Relaxed structures from a DFT study of these cases:
- a 2-atom Re cluster on bare β-Si3N4(0001)
- a single Re adatom on bare β-Si3N4(0001)
- a 3-atom Re cluster on bare β-Si3N4(0001)
- a 4-atom Re cluster on bare β-Si3N4(0001)
- a 5-atom Re cluster on bare β-Si3N4(0001)
- a 6-atom Re cluster on bare β-Si3N4(0001)

They can include metastable forms and reference structures, such as a clean host or a free molecule. Learned potentials proposed many of the starting structures, and made any amorphous part.

A slab (H18N60Re2Si45, net moment 2 μB), relaxed in r2SCAN+rVV10 with the first 60 atoms held:
125
Lattice="13.1581 0 0 -6.5791 11.3953 0 0 0 25.8" pbc="T T F"
H 10.907 0.976 2
H 6.859 1.36 2
H 1.971 1.461 2
H 4.328 4.775 2
H 0.28 5.159 2
H 8.55 5.26 2
H -2.251 8.573 2
H 6.859 8.957 2
H 1.971 9.058 2
H 4.547 1.866 2.36
H -0.658 2.726 2.36
H 9.269 3.005 2.36
H -2.032 5.664 2.36
H 5.922 6.525 2.36
H 2.69 6.803 2.36
H 4.547 9.463 2.36
H -0.657 10.323 2.36
H -3.889 10.601 2.36
N 8.772 0 3.197
Si 10.487 0.212 3.197
Si 7.731 1.379 3.197
Si 1.52 2.207 3.197
N -0.204 2.392 3.197
N 4.609 2.426 3.197
N 8.752 2.779 3.197
N 2.193 3.798 3.197
Si 3.908 4.011 3.197
Si 1.152 5.177 3.197
Si 8.099 6.006 3.197
N -1.97 6.225 3.197
N 6.376 6.19 3.197
N 2.173 6.577 3.197
N -4.386 7.597 3.197
Si -2.672 7.809 3.197
Si 7.731 8.975 3.197
Si 1.52 9.804 3.197
N -0.204 9.989 3.197
N 4.609 10.023 3.197
N -4.406 10.375 3.197
N 4.386 0 4.649
N 10.985 1.02 4.649
N 1.97 1.372 4.649
N 6.782 1.406 4.649
Si 5.059 1.591 4.649
Si -1.152 2.42 4.649
Si 9.251 3.586 4.649
N -2.193 3.798 4.649
N 4.406 4.818 4.649
N 0.203 5.205 4.649
N 8.549 5.171 4.649
Si -1.52 5.39 4.649
Si 5.427 6.218 4.649
Si 2.672 7.384 4.649
N 4.386 7.597 4.649
N -2.173 8.617 4.649
N 1.97 8.969 4.649
N 6.782 9.003 4.649
Si 5.059 9.188 4.649
Si -1.152 10.017 4.649
Si -3.908 11.183 4.649
Si 10.487 0.19 6.083
Si 7.752 1.409 6.068
Si 1.515 2.2 6.111
N -0.221 2.369 6.098
N 4.652 2.43 6.102
N 8.742 2.828 6.117
N 2.202 3.799 6.122
Si 3.924 3.995 6.078
Si 1.168 5.192 6.074
Si 8.052 5.994 6.082
N -1.923 6.22 6.112
N 6.328 6.161 6.128
N 2.153 6.622 6.118
N 8.752 7.579 6.123
Si -2.681 7.78 6.063
Si 7.732 8.991 6.121
Si 1.497 9.799 6.077
N -0.222 9.928 6.108
N 4.643 10.02 6.113
N -4.398 10.383 6.087
N 2.182 11.393 6.12
N 4.451 0.001 7.52
N 10.828 1.1 7.514
N 2.061 1.393 7.53
N 6.801 1.357 7.522
Si -1.215 2.45 7.523
N 0.231 5.057 7.544
N -2.296 8.638 7.519
Si -3.816 11.208 7.513
Si 5.079 1.592 7.606
Si 9.242 3.611 7.646
N -2.195 3.832 7.636
N 4.316 4.826 7.566
N 8.578 5.223 7.563
Si -1.482 5.414 7.642
N 4.375 7.628 7.647
N 2.025 9.043 7.575
N 6.824 8.989 7.61
Si 5.091 9.201 7.616
Si -1.177 9.969 7.612
Si 5.394 6.214 7.663
Si 2.654 7.395 7.653
Si 7.854 1.483 8.817
Si 3.837 3.748 8.801
Si 1.403 5.159 8.773
Si 7.914 6.183 8.805
Si -2.733 7.582 8.774
Si 1.256 9.941 8.788
N -0.171 2.108 8.866
N 4.713 10.257 8.93
N -4.233 10.352 8.919
Si 10.293 0.279 8.997
N 4.652 2.381 9.027
N 8.791 2.764 9.041
N -1.894 6.242 9.034
N 2.163 6.551 9.018
Si 1.583 1.955 9.137
N 6.332 6.189 9.053
Si 7.797 9.085 9.093
N -0.317 9.898 9.05
N 2.175 3.702 9.275
N -4.375 7.589 9.266
N 2.036 11.394 9.292
Re 12.588 0.331 9.414
Re -5.276 11.143 10.433

A slab (H18N60Re2Si45), relaxed in r2SCAN+rVV10 with the first 60 atoms held:
125
Lattice="13.1581 0 0 -6.5791 11.3953 0 0 0 25.8" pbc="T T F"
H 10.907 0.976 2
H 6.859 1.36 2
H 1.971 1.461 2
H 4.328 4.775 2
H 0.28 5.159 2
H 8.55 5.26 2
H -2.251 8.573 2
H 6.859 8.957 2
H 1.971 9.058 2
H 4.547 1.866 2.36
H -0.658 2.726 2.36
H 9.269 3.005 2.36
H -2.032 5.664 2.36
H 5.922 6.525 2.36
H 2.69 6.803 2.36
H 4.547 9.463 2.36
H -0.657 10.323 2.36
H -3.889 10.601 2.36
N 8.772 0 3.197
Si 10.487 0.212 3.197
Si 7.731 1.379 3.197
Si 1.52 2.207 3.197
N -0.204 2.392 3.197
N 4.609 2.426 3.197
N 8.752 2.779 3.197
N 2.193 3.798 3.197
Si 3.908 4.011 3.197
Si 1.152 5.177 3.197
Si 8.099 6.006 3.197
N -1.97 6.225 3.197
N 6.376 6.19 3.197
N 2.173 6.577 3.197
N -4.386 7.597 3.197
Si -2.672 7.809 3.197
Si 7.731 8.975 3.197
Si 1.52 9.804 3.197
N -0.204 9.989 3.197
N 4.609 10.023 3.197
N -4.406 10.375 3.197
N 4.386 0 4.649
N 10.985 1.02 4.649
N 1.97 1.372 4.649
N 6.782 1.406 4.649
Si 5.059 1.591 4.649
Si -1.152 2.42 4.649
Si 9.251 3.586 4.649
N -2.193 3.798 4.649
N 4.406 4.818 4.649
N 0.203 5.205 4.649
N 8.549 5.171 4.649
Si -1.52 5.39 4.649
Si 5.427 6.218 4.649
Si 2.672 7.384 4.649
N 4.386 7.597 4.649
N -2.173 8.617 4.649
N 1.97 8.969 4.649
N 6.782 9.003 4.649
Si 5.059 9.188 4.649
Si -1.152 10.017 4.649
Si -3.908 11.183 4.649
Si 10.493 0.202 6.075
Si 7.733 1.399 6.097
Si 1.503 2.205 6.077
N -0.224 2.354 6.107
N 4.629 2.402 6.1
N 8.758 2.799 6.106
N 2.197 3.804 6.132
Si 3.932 3.977 6.103
Si 1.173 5.206 6.078
Si 8.08 6.019 6.084
N -1.917 6.208 6.122
N 6.357 6.198 6.101
N 2.155 6.634 6.122
N -4.378 7.603 6.123
Si -2.647 7.777 6.077
Si 7.74 8.996 6.073
Si 1.483 9.805 6.074
N -0.236 9.943 6.115
N 4.661 10.035 6.11
N -4.439 10.412 6.105
N 2.188 11.394 6.126
N 2.032 1.419 7.539
N 6.785 1.374 7.543
Si 9.304 3.632 7.547
N 8.571 5.207 7.521
Si 5.348 6.258 7.523
N -2.21 11.346 7.544
N 10.878 1.072 7.55
Si 5.034 1.537 7.602
Si -1.129 2.404 7.638
N -2.154 3.8 7.59
N 4.398 4.811 7.553
N 0.273 5.151 7.569
Si -1.457 5.382 7.649
Si 2.64 7.439 7.647
N 4.355 7.639 7.578
N -2.241 8.585 7.563
N 6.796 8.887 7.551
N 1.994 9.063 7.568
Si 5.071 9.215 7.633
Si -1.184 9.98 7.638
Si -3.92 11.181 7.629
Si 10.378 0.013 8.775
Si 1.416 2.395 8.786
Si 1.451 5.241 8.803
Si -2.726 7.537 8.805
Si -5.181 8.975 8.771
Si 1.31 10.025 8.796
Si 7.696 1.545 8.984
N 4.564 2.297 8.997
N -0.176 2.4 9.019
N 8.698 2.903 8.982
Si 4.087 3.86 9.028
Si 8.062 5.871 9.028
N 6.354 6.284 8.962
N 4.585 10.032 9.022
N -4.385 10.343 9.013
N -1.953 6.155 9.058
N 2.221 6.629 9.059
N -0.269 10.003 9.05
N 8.718 0.088 9.265
N 2.275 3.809 9.278
N 8.764 7.514 9.272
Re 7.518 3.827 10.395
Re 5.716 5.195 10.375

A slab (H18N60Re2Si45), relaxed in r2SCAN+rVV10 with the first 60 atoms held:
125
Lattice="13.1581 0 0 -6.5791 11.3953 0 0 0 25.8" pbc="T T F"
H 10.907 0.976 2
H 6.859 1.36 2
H 1.971 1.461 2
H 4.328 4.775 2
H 0.28 5.159 2
H 8.55 5.26 2
H -2.251 8.573 2
H 6.859 8.957 2
H 1.971 9.058 2
H 4.547 1.866 2.36
H -0.658 2.726 2.36
H 9.269 3.005 2.36
H -2.032 5.664 2.36
H 5.922 6.525 2.36
H 2.69 6.803 2.36
H 4.547 9.463 2.36
H -0.657 10.323 2.36
H -3.889 10.601 2.36
N 8.772 0 3.197
Si 10.487 0.212 3.197
Si 7.731 1.379 3.197
Si 1.52 2.207 3.197
N -0.204 2.392 3.197
N 4.609 2.426 3.197
N 8.752 2.779 3.197
N 2.193 3.798 3.197
Si 3.908 4.011 3.197
Si 1.152 5.177 3.197
Si 8.099 6.006 3.197
N -1.97 6.225 3.197
N 6.376 6.19 3.197
N 2.173 6.577 3.197
N -4.386 7.597 3.197
Si -2.672 7.809 3.197
Si 7.731 8.975 3.197
Si 1.52 9.804 3.197
N -0.204 9.989 3.197
N 4.609 10.023 3.197
N -4.406 10.375 3.197
N 4.386 0 4.649
N 10.985 1.02 4.649
N 1.97 1.372 4.649
N 6.782 1.406 4.649
Si 5.059 1.591 4.649
Si -1.152 2.42 4.649
Si 9.251 3.586 4.649
N -2.193 3.798 4.649
N 4.406 4.818 4.649
N 0.203 5.205 4.649
N 8.549 5.171 4.649
Si -1.52 5.39 4.649
Si 5.427 6.218 4.649
Si 2.672 7.384 4.649
N 4.386 7.597 4.649
N -2.173 8.617 4.649
N 1.97 8.969 4.649
N 6.782 9.003 4.649
Si 5.059 9.188 4.649
Si -1.152 10.017 4.649
Si -3.908 11.183 4.649
N 8.781 0.005 6.123
Si 10.511 0.18 6.076
Si 7.74 1.399 6.073
Si 1.482 2.209 6.074
N -0.237 2.346 6.115
N 4.66 2.438 6.11
N 8.719 2.816 6.105
N 2.188 3.797 6.125
Si 3.914 4 6.075
Si 1.154 5.197 6.097
Si 8.082 6.004 6.077
N -1.951 6.201 6.1
N 6.355 6.152 6.107
N 2.178 6.598 6.106
N -4.382 7.603 6.13
Si -2.648 7.777 6.102
Si 7.752 9.005 6.078
Si 1.501 9.817 6.085
N -0.221 9.996 6.101
N 4.662 10.006 6.122
N -4.425 10.432 6.122
N 6.796 1.29 7.549
N 10.947 3.749 7.545
N 4.298 4.87 7.55
N 0.205 5.17 7.542
N 8.612 5.219 7.539
Si 2.724 7.43 7.548
N 1.993 9.006 7.522
Si -1.23 10.057 7.523
N 4.355 0.042 7.577
N 10.916 0.989 7.562
N 1.995 1.466 7.567
Si 5.071 1.617 7.632
Si -1.184 2.383 7.637
Si 9.238 3.585 7.629
Si -1.545 5.335 7.601
Si 5.448 6.201 7.638
N 4.423 7.597 7.591
N -2.18 8.609 7.554
N 6.85 8.949 7.569
Si 5.12 9.179 7.649
Si -3.939 11.237 7.647
Si 7.976 1.379 8.771
Si 1.31 2.426 8.796
Si 3.8 3.81 8.775
Si 7.992 6.192 8.786
Si -5.13 9.04 8.803
Si 3.853 11.336 8.805
N -0.269 2.404 9.05
N 4.589 2.435 9.022
N 8.771 2.748 9.014
Si 1.112 5.34 8.988
N -2.014 6.095 8.999
N 6.401 6.196 9.019
N 2.115 6.701 8.983
Si -2.496 7.659 9.028
Si 1.484 9.673 9.029
N -0.224 10.085 8.962
N 4.624 9.953 9.059
N -4.358 10.426 9.059
N 2.14 3.883 9.265
N -4.306 7.606 9.277
N 2.185 11.314 9.272
Re 0.931 7.622 10.393
Re -0.869 8.994 10.372

A slab (H18N60Re2Si45), relaxed in PBEsol with the first 60 atoms held:
125
Lattice="13.1581 0 0 -6.5791 11.3953 0 0 0 25.8" pbc="T T F"
H 10.907 0.976 2
H 6.859 1.36 2
H 1.971 1.461 2
H 4.328 4.775 2
H 0.28 5.159 2
H 8.55 5.26 2
H -2.251 8.573 2
H 6.859 8.957 2
H 1.971 9.058 2
H 4.547 1.866 2.36
H -0.658 2.726 2.36
H 9.269 3.005 2.36
H -2.032 5.664 2.36
H 5.922 6.525 2.36
H 2.69 6.803 2.36
H 4.547 9.463 2.36
H -0.657 10.323 2.36
H -3.889 10.601 2.36
N 8.772 0 3.197
Si 10.487 0.212 3.197
Si 7.731 1.379 3.197
Si 1.52 2.207 3.197
N -0.204 2.392 3.197
N 4.609 2.426 3.197
N 8.752 2.779 3.197
N 2.193 3.798 3.197
Si 3.908 4.011 3.197
Si 1.152 5.177 3.197
Si 8.099 6.006 3.197
N -1.97 6.225 3.197
N 6.376 6.19 3.197
N 2.173 6.577 3.197
N -4.386 7.597 3.197
Si -2.672 7.809 3.197
Si 7.731 8.975 3.197
Si 1.52 9.804 3.197
N -0.204 9.989 3.197
N 4.609 10.023 3.197
N -4.406 10.375 3.197
N 4.386 0 4.649
N 10.985 1.02 4.649
N 1.97 1.372 4.649
N 6.782 1.406 4.649
Si 5.059 1.591 4.649
Si -1.152 2.42 4.649
Si 9.251 3.586 4.649
N -2.193 3.798 4.649
N 4.406 4.818 4.649
N 0.203 5.205 4.649
N 8.549 5.171 4.649
Si -1.52 5.39 4.649
Si 5.427 6.218 4.649
Si 2.672 7.384 4.649
N 4.386 7.597 4.649
N -2.173 8.617 4.649
N 1.97 8.969 4.649
N 6.782 9.003 4.649
Si 5.059 9.188 4.649
Si -1.152 10.017 4.649
Si -3.908 11.183 4.649
N 8.779 0.008 6.139
Si 10.511 0.184 6.084
Si 7.731 1.396 6.084
Si 1.487 2.205 6.085
N -0.234 2.344 6.12
N 4.658 2.439 6.116
N 8.713 2.813 6.108
N 2.183 3.799 6.147
Si 3.911 4.007 6.084
Si 1.145 5.2 6.111
Si 8.088 6.001 6.084
N 6.36 6.148 6.11
N -1.957 6.201 6.104
N 2.182 6.594 6.106
N -4.382 7.604 6.146
Si -2.647 7.783 6.114
Si 7.75 9.007 6.086
Si 1.506 9.815 6.093
N -0.22 9.991 6.108
N 4.664 10.009 6.127
N -4.424 10.437 6.132
N 10.946 3.737 7.536
N 8.617 5.208 7.545
Si 2.748 7.426 7.537
N 2.017 9.003 7.524
Si -1.217 10.054 7.543
N 4.358 0.038 7.604
N 10.925 0.987 7.574
N 6.783 1.282 7.565
N 1.999 1.47 7.585
Si 5.054 1.626 7.648
Si -1.172 2.38 7.646
Si 9.236 3.567 7.636
N 4.291 4.889 7.554
N 0.189 5.201 7.561
Si -1.564 5.329 7.606
Si 5.466 6.203 7.645
N 4.445 7.6 7.585
N -2.179 8.603 7.581
N 6.85 8.95 7.579
Si 5.12 9.188 7.656
Si -3.943 11.232 7.668
Si 7.983 1.357 8.779
Si 1.31 2.458 8.807
Si 3.772 3.834 8.783
Si 8 6.186 8.799
Si -5.127 9.037 8.817
Si 3.856 11.334 8.821
N 4.554 2.446 9.04
N 8.782 2.732 9.034
Si 1.086 5.402 9.018
N -2.086 6.041 9.024
N 6.401 6.191 9.044
N 2.147 6.721 8.985
N -0.186 10.057 8.978
N -0.276 2.417 9.077
Si -2.512 7.635 9.058
Si 1.532 9.632 9.058
N 4.617 9.936 9.088
N -4.356 10.429 9.092
N 2.115 3.928 9.304
N -4.313 7.603 9.315
N 2.193 11.299 9.31
Re -0.79 8.877 10.309
Re 1.023 7.606 10.447

A slab (H18N60Re2Si45), relaxed in rev-vdW-DF2 with the first 60 atoms held:
125
Lattice="13.1581 0 0 -6.5791 11.3953 0 0 0 25.8" pbc="T T F"
H 10.907 0.976 2
H 6.859 1.36 2
H 1.971 1.461 2
H 4.328 4.775 2
H 0.28 5.159 2
H 8.55 5.26 2
H -2.251 8.573 2
H 6.859 8.957 2
H 1.971 9.058 2
H 4.547 1.866 2.36
H -0.658 2.726 2.36
H 9.269 3.005 2.36
H -2.032 5.664 2.36
H 5.922 6.525 2.36
H 2.69 6.803 2.36
H 4.547 9.463 2.36
H -0.657 10.323 2.36
H -3.889 10.601 2.36
N 8.772 0 3.197
Si 10.487 0.212 3.197
Si 7.731 1.379 3.197
Si 1.52 2.207 3.197
N -0.204 2.392 3.197
N 4.609 2.426 3.197
N 8.752 2.779 3.197
N 2.193 3.798 3.197
Si 3.908 4.011 3.197
Si 1.152 5.177 3.197
Si 8.099 6.006 3.197
N -1.97 6.225 3.197
N 6.376 6.19 3.197
N 2.173 6.577 3.197
N -4.386 7.597 3.197
Si -2.672 7.809 3.197
Si 7.731 8.975 3.197
Si 1.52 9.804 3.197
N -0.204 9.989 3.197
N 4.609 10.023 3.197
N -4.406 10.375 3.197
N 4.386 0 4.649
N 10.985 1.02 4.649
N 1.97 1.372 4.649
N 6.782 1.406 4.649
Si 5.059 1.591 4.649
Si -1.152 2.42 4.649
Si 9.251 3.586 4.649
N -2.193 3.798 4.649
N 4.406 4.818 4.649
N 0.203 5.205 4.649
N 8.549 5.171 4.649
Si -1.52 5.39 4.649
Si 5.427 6.218 4.649
Si 2.672 7.384 4.649
N 4.386 7.597 4.649
N -2.173 8.617 4.649
N 1.97 8.969 4.649
N 6.782 9.003 4.649
Si 5.059 9.188 4.649
Si -1.152 10.017 4.649
Si -3.908 11.183 4.649
N 8.779 0.006 6.138
Si 10.511 0.183 6.09
Si 7.732 1.397 6.089
Si 1.487 2.205 6.09
N -0.236 2.345 6.126
N 4.659 2.437 6.123
N 8.715 2.816 6.115
N 2.183 3.8 6.146
Si 3.912 4.005 6.09
Si 1.145 5.202 6.116
Si 8.086 6.001 6.09
N 6.357 6.148 6.117
N -1.954 6.199 6.11
N 2.182 6.598 6.113
N -4.381 7.604 6.145
Si -2.644 7.782 6.12
Si 7.751 9.007 6.092
Si 1.504 9.812 6.099
N -0.223 9.99 6.115
N 4.665 10.007 6.133
N -4.423 10.438 6.137
N 10.947 3.739 7.546
N 2.008 9.005 7.539
N 4.359 0.036 7.611
N 10.924 0.984 7.584
N 6.791 1.286 7.578
N 1.995 1.471 7.596
Si 9.234 3.575 7.647
N 4.292 4.88 7.568
N 0.196 5.203 7.575
N 8.61 5.213 7.558
Si -1.559 5.331 7.618
Si 2.741 7.428 7.553
N 4.441 7.601 7.595
N -2.177 8.597 7.593
N 6.853 8.953 7.591
Si -1.217 10.049 7.556
Si 5.061 1.623 7.659
Si -1.175 2.378 7.655
Si 5.46 6.198 7.657
Si 5.124 9.187 7.666
Si -3.943 11.235 7.677
Si 7.97 1.371 8.816
Si 1.312 2.437 8.842
Si 3.789 3.837 8.82
Si 7.997 6.173 8.833
Si -5.142 9.042 8.851
Si 3.869 11.346 8.855
Si 1.089 5.397 9.04
N -2.082 6.044 9.037
N 2.153 6.716 9.007
N -0.194 10.058 9.001
N -0.279 2.415 9.092
N 4.563 2.439 9.059
N 8.783 2.744 9.053
N 6.393 6.19 9.062
Si -2.508 7.638 9.081
Si 1.527 9.642 9.075
N 4.621 9.937 9.102
N -4.355 10.431 9.107
N 2.121 3.917 9.32
N -4.317 7.603 9.329
N 2.196 11.308 9.323
Re -0.8 8.897 10.37
Re 1.027 7.617 10.485

A slab (H18N60Re2Si45, net moment 2 μB), relaxed in PBEsol with the first 60 atoms held:
125
Lattice="13.1581 0 0 -6.5791 11.3953 0 0 0 25.8" pbc="T T F"
H 10.907 0.976 2
H 6.859 1.36 2
H 1.971 1.461 2
H 4.328 4.775 2
H 0.28 5.159 2
H 8.55 5.26 2
H -2.251 8.573 2
H 6.859 8.957 2
H 1.971 9.058 2
H 4.547 1.866 2.36
H -0.658 2.726 2.36
H 9.269 3.005 2.36
H -2.032 5.664 2.36
H 5.922 6.525 2.36
H 2.69 6.803 2.36
H 4.547 9.463 2.36
H -0.657 10.323 2.36
H -3.889 10.601 2.36
N 8.772 0 3.197
Si 10.487 0.212 3.197
Si 7.731 1.379 3.197
Si 1.52 2.207 3.197
N -0.204 2.392 3.197
N 4.609 2.426 3.197
N 8.752 2.779 3.197
N 2.193 3.798 3.197
Si 3.908 4.011 3.197
Si 1.152 5.177 3.197
Si 8.099 6.006 3.197
N -1.97 6.225 3.197
N 6.376 6.19 3.197
N 2.173 6.577 3.197
N -4.386 7.597 3.197
Si -2.672 7.809 3.197
Si 7.731 8.975 3.197
Si 1.52 9.804 3.197
N -0.204 9.989 3.197
N 4.609 10.023 3.197
N -4.406 10.375 3.197
N 4.386 0 4.649
N 10.985 1.02 4.649
N 1.97 1.372 4.649
N 6.782 1.406 4.649
Si 5.059 1.591 4.649
Si -1.152 2.42 4.649
Si 9.251 3.586 4.649
N -2.193 3.798 4.649
N 4.406 4.818 4.649
N 0.203 5.205 4.649
N 8.549 5.171 4.649
Si -1.52 5.39 4.649
Si 5.427 6.218 4.649
Si 2.672 7.384 4.649
N 4.386 7.597 4.649
N -2.173 8.617 4.649
N 1.97 8.969 4.649
N 6.782 9.003 4.649
Si 5.059 9.188 4.649
Si -1.152 10.017 4.649
Si -3.908 11.183 4.649
N 8.782 0.017 6.123
Si 10.513 0.188 6.088
Si 7.735 1.399 6.083
Si 1.485 2.197 6.088
N -0.245 2.338 6.131
N 4.668 2.432 6.121
N 8.717 2.828 6.121
N 2.203 3.781 6.122
Si 3.923 3.996 6.083
Si 1.173 5.178 6.09
Si 8.078 5.999 6.083
N 6.35 6.135 6.121
N -1.95 6.215 6.106
N 2.172 6.598 6.107
N 8.751 7.596 6.123
Si -2.682 7.789 6.088
Si 7.739 9.011 6.088
Si 1.508 9.822 6.09
N -0.222 9.977 6.106
N 4.676 10.015 6.131
N -4.433 10.438 6.131
N 0.221 5.06 7.515
N -2.31 8.677 7.514
N 2.087 9.056 7.516
N 4.383 0.022 7.625
N 10.886 1.016 7.584
N 6.789 1.276 7.561
N 2.014 1.458 7.584
N 10.947 3.786 7.627
N 4.288 4.878 7.562
N 8.659 5.242 7.562
Si -1.488 5.345 7.568
Si 2.696 7.434 7.569
N 4.407 7.588 7.626
N 6.835 8.921 7.584
Si -1.207 10.013 7.566
Si 5.062 1.61 7.652
Si -1.175 2.393 7.67
Si 9.233 3.579 7.652
Si 5.442 6.206 7.653
Si 5.094 9.183 7.67
Si -3.92 11.216 7.67
Si 7.961 1.381 8.787
Si 1.325 2.431 8.813
Si 3.795 3.808 8.788
Si 7.979 6.204 8.788
Si -5.136 9.032 8.813
Si 3.808 11.327 8.812
N -1.659 6.352 8.935
N 1.913 6.781 8.938
N -0.254 9.655 8.934
Si 1.093 5.327 8.996
Si -2.515 7.779 8.985
Si 1.414 9.677 8.994
N -0.261 2.402 9.089
N 4.592 2.433 9.051
N 8.754 2.759 9.051
N 6.39 6.203 9.052
N 4.629 9.97 9.089
N -4.368 10.42 9.089
N 2.142 3.894 9.309
N -4.277 7.592 9.309
N 2.132 11.301 9.309
Re 0.012 7.593 9.647
Re -0.014 7.601 11.794

A slab (H18N60Re2Si45, net moment 2 μB), relaxed in rev-vdW-DF2 with the first 60 atoms held:
125
Lattice="13.1581 0 0 -6.5791 11.3953 0 0 0 25.8" pbc="T T F"
H 10.907 0.976 2
H 6.859 1.36 2
H 1.971 1.461 2
H 4.328 4.775 2
H 0.28 5.159 2
H 8.55 5.26 2
H -2.251 8.573 2
H 6.859 8.957 2
H 1.971 9.058 2
H 4.547 1.866 2.36
H -0.658 2.726 2.36
H 9.269 3.005 2.36
H -2.032 5.664 2.36
H 5.922 6.525 2.36
H 2.69 6.803 2.36
H 4.547 9.463 2.36
H -0.657 10.323 2.36
H -3.889 10.601 2.36
N 8.772 0 3.197
Si 10.487 0.212 3.197
Si 7.731 1.379 3.197
Si 1.52 2.207 3.197
N -0.204 2.392 3.197
N 4.609 2.426 3.197
N 8.752 2.779 3.197
N 2.193 3.798 3.197
Si 3.908 4.011 3.197
Si 1.152 5.177 3.197
Si 8.099 6.006 3.197
N -1.97 6.225 3.197
N 6.376 6.19 3.197
N 2.173 6.577 3.197
N -4.386 7.597 3.197
Si -2.672 7.809 3.197
Si 7.731 8.975 3.197
Si 1.52 9.804 3.197
N -0.204 9.989 3.197
N 4.609 10.023 3.197
N -4.406 10.375 3.197
N 4.386 0 4.649
N 10.985 1.02 4.649
N 1.97 1.372 4.649
N 6.782 1.406 4.649
Si 5.059 1.591 4.649
Si -1.152 2.42 4.649
Si 9.251 3.586 4.649
N -2.193 3.798 4.649
N 4.406 4.818 4.649
N 0.203 5.205 4.649
N 8.549 5.171 4.649
Si -1.52 5.39 4.649
Si 5.427 6.218 4.649
Si 2.672 7.384 4.649
N 4.386 7.597 4.649
N -2.173 8.617 4.649
N 1.97 8.969 4.649
N 6.782 9.003 4.649
Si 5.059 9.188 4.649
Si -1.152 10.017 4.649
Si -3.908 11.183 4.649
N 8.78 0.015 6.121
Si 10.511 0.187 6.093
Si 7.736 1.4 6.088
Si 1.484 2.198 6.093
N -0.246 2.339 6.136
N 4.67 2.43 6.128
N 8.718 2.83 6.128
N 2.201 3.783 6.12
Si 3.923 3.995 6.089
Si 1.171 5.182 6.096
Si 8.077 6 6.089
N 6.348 6.135 6.128
N -1.947 6.214 6.113
N 2.171 6.603 6.113
N 8.755 7.597 6.122
Si -2.677 7.789 6.094
Si 7.74 9.011 6.093
Si 1.506 9.818 6.096
N -0.225 9.973 6.113
N 4.676 10.014 6.136
N -4.43 10.438 6.136
N 0.226 5.068 7.532
N -2.306 8.668 7.531
N 2.077 9.056 7.531
N 4.383 0.022 7.633
N 10.888 1.011 7.594
N 6.797 1.279 7.574
N 2.009 1.459 7.594
N 10.947 3.786 7.635
N 4.29 4.868 7.575
N 8.651 5.247 7.575
Si -1.485 5.347 7.584
Si 2.694 7.436 7.583
N 4.408 7.589 7.632
N 6.838 8.924 7.594
Si -1.206 10.009 7.583
Si 5.07 1.608 7.663
Si -1.177 2.389 7.679
Si 9.23 3.586 7.664
Si 5.436 6.2 7.664
Si 5.099 9.183 7.678
Si -3.923 11.22 7.678
Si 7.949 1.393 8.824
Si 1.327 2.41 8.848
Si 3.811 3.812 8.824
Si 7.975 6.186 8.825
Si -5.156 9.042 8.847
Si 3.825 11.339 8.847
Si 1.101 5.322 9.017
N -1.681 6.339 8.963
N 1.939 6.767 8.963
Si -2.525 7.774 9.005
N -0.255 9.678 8.96
Si 1.415 9.684 9.016
N -0.264 2.397 9.104
N 4.602 2.428 9.069
N 8.753 2.77 9.068
N 6.381 6.198 9.07
N 4.635 9.969 9.103
N -4.37 10.424 9.104
N 2.147 3.881 9.326
N -4.288 7.593 9.322
N 2.139 11.311 9.324
Re 0.02 7.59 9.691
Re -0.002 7.595 11.848
